Calculated properties

crystal, case, theory, remark, result
reaction Ti(CH3)2Cp2* → Ti(CH3)2(Cp)* + (Cp)* on Si-terminated C54-TiSi2(111) precovered with 8.8 Si per nm², 1.82 nm² cell, harmonic transition-state theory on rev-vdW-DF2, "this method missed its lab check on clean surfaces' barriers; a pose with a barely broken bond is lower; an adsorbed state may be short-lived; the search may have missed a lower arrangement of the layer; may be too fast, as any rise to the separated fragments isn't counted", log10 of the forward rate constant in s⁻¹ (200 °C) -0.7; log10 of the forward rate constant in s⁻¹ (300 °C) 1.6; log10 of the forward rate constant in s⁻¹ (400 °C) 3.2
cleavage of adsorbed SiH3Cl to adsorbed SiH3 plus adsorbed Cl on Ru/Si-terminated CsCl-type RuSi(110) precovered to 6.2 CO per nm², 0.97 nm² cell, harmonic transition-state theory on RPBE//rev-vdW-DF2, "it may split as it lands; the reactant is unbound in this method, so this means little", log10 of the forward rate constant in s⁻¹ (200 °C) 2.7; log10 of the forward rate constant in s⁻¹ (300 °C) 4.4; log10 of the forward rate constant in s⁻¹ (400 °C) 5.6
reaction NbCp2* → Nb(cyclo[CCHCHCHCH])(Cp)* + H* on Si-terminated NbSi2(10-12), -, harmonic transition-state theory on r2SCAN+rVV10//rev-vdW-DF2, "the same calculation in rev-vdW-DF2 missed its lab check on barriers; an adsorbate's ring lies on the surface, and has nearly left its metal", log10 of the forward rate constant in s⁻¹ (200 °C) 10.0; log10 of the forward rate constant in s⁻¹ (300 °C) 10.6; log10 of the forward rate constant in s⁻¹ (400 °C) 11.1
bond-breaking step that turns adsorbed SiH4 into adsorbed SiH3 plus hydrogen adatom on Si/Ti-terminated Ti5Si3(0001), -, harmonic transition-state theory on optB88-vdW//rev-vdW-DF2, the same calculation in rev-vdW-DF2 missed its lab check on barriers; the program warned about an electronic state; it probably has a faster way to split, "log10 of the forward rate constant in s⁻¹ (200 °C) 8.9; log10 of the forward rate constant in s⁻¹ (300 °C) 9.7; log10 of the forward rate constant in s⁻¹ (400 °C) 10.2; log10 of the backward rate constant in s⁻¹ (300 °C, per site at unit coverages) 0.5; log10 of the reaction probability per collision from the gas (300 °C) 0.0"